Computed values

formula & case & theory & remark & result \\
\hline
free-standing (111) slab of polar orthorhombic (Pca21) Hf0.5Zr0.5O2 with 6 cation layers & polar axis c, Hf and Zr in alternate planes, with 1 × (OH⁻ added on the positive face and H⁺ added on the negative face), doped with 1 Ge for Hf per 45 Å² cell, dopants in the middle layers & one-shot HSE06 on r2SCAN+rVV10 orbitals and geometries & not checked against measurements & Ge solution energy with rutile GeO2 as reactant and monoclinic HfO2 as product 1.117 eV per Ge \\
a free-standing (111) film of 6 cation layers cut from monoclinic (P21/c) ZrO2 & bare, doped with 1 Ge for Zr per 49 Å² cell, dopants in the second cation layer & r2SCAN+rVV10 & not checked against measurements & Ge solution energy with rutile GeO2 as reactant and monoclinic ZrO2 as product 0.743 eV per Ge; change in vacuum-level discontinuity on dopant incorporation (surface near the dopants minus remote surface) 0.13 eV \\